Computed values

GGA-PBE gives Y11Fe4In9 (space group Cmmm) a ΔE_f of -0.36 eV atom⁻¹. r²SCAN predicts that Ba2YCu3O8 (space group P4/mmm) (at 2 GPa) has a volumetric strain of -1.206 %. optB88-vdW predicts that Pt2Hg3Sn intermetallic (space group R3m) (using the Pt2In3Sn cell parameters) has a mean density of states in a window of roughly ±0.2 eV centred on E_F of 0.463 states/eV per atom. SevenNet-l3i5 (machine-learned potential) gives AlGaB2P4 (space group Pmm2) a ΔE_f of 0.22 eV atom⁻¹. r²SCAN gives a two-dimensional (2D) nanosheet of Ga6TeSe2S3 a hole effective mass (harmonic mean over directions) of 2.784 m_e. GGA-PBEsol gives AgCu2In intermetallic (space group P3m1) a volume of 15.7 Å3/atom. HSE03 gives Pb2ZrSnO6 (lead zirconium tin oxide) (space group I4mm) ((001)-plane biaxial strain: +1%, cell clamped out of plane) a calculated band gap of 3.43 eV. GGA-PBEsol predicts that Hf3Ti3C4 (hafnium titanium carbide) (space group P3m1) (remark: doubtful) has a mean density of states in a window of roughly ±0.2 eV centred on E_F of 0.262 states/eV per atom. PET-OMAD-S (machine-learned potential) gives Ti4GeSi7 (space group C2) (+3% strain along [001], no Poisson relaxation) a strain energy per atom of 13.15 meV atom⁻¹ and a uniaxial stress (tension positive) of 9.504 GPa. PBEsol+D3 predicts that 4H-SiC (space group P63mc) (-1.5% biaxial strain in the (0001) plane) has an electron effective mass of 0.34 m_e. Measurements on unstrained SiC (4H, P63mc) find an electron mass of 0.36 m_e (300 K). r²SCAN predicts that V2WC3 (vanadium tungsten carbide) (space group P-62c) has a ΔE_f of -0.18 eV atom⁻¹. PBE+D3(BJ) predicts that VMoS2Se2 (space group P3m1) (-0.75% biaxial strain in the (0001) plane) has a unit-cell parameter a of 3.190 Å, a cell length c of 12.17 Å, a crystal density of 5.712 g/cm³, an average nearest-neighbor distance of 2.410 Å, a minimum distance from V to its nearest neighbors of 2.332 Å and a maximum first-shell V–neighbour separation r_max of 2.481 Å. GGA-PBE gives CSiO4 (space group Cmmm) a volume of 8.3 Å3/atom. PET-OMAD-S (machine-learned potential) predicts that Rb2PtCl4 (rubidium platinum chloride) (space group P4/mmm) has a ΔE_f of -1.38 eV atom⁻¹. r²SCAN predicts that HfTiTaN3 (hafnium titanium tantalum nitride) (space group P3m1) has a calculated band gap of 0.00 eV. GGA-PBEsol gives ZrW2N3 (zirconium tungsten nitride) (space group I4/mmm) (remark: without LO-TO splitting) a highest-frequency Γ mode without LO–TO splitting of 626 1/cm.